Computed values

PBE predicts that InGaB₆N₄P₄ (Cm) (remark: doubtful: it includes the strain energy of another functional's geometry) has a ΔE_mix vs. Cm GaB₃N₂P₂ and Cm InB₃N₂P₂ of 19.57 meV per atom.